Calculations on a (110)-oriented Ga2PtFe surface [P4/mmm] (10.5 Å thick) with PBEsol (remark: doubtful) yield an average distance from each atom to its closest neighbor of 2.499 Å, a vertical distance between the film's topmost and bottommost nuclei of 8.743 Å and a min. internuclear distance of 2.409 Å.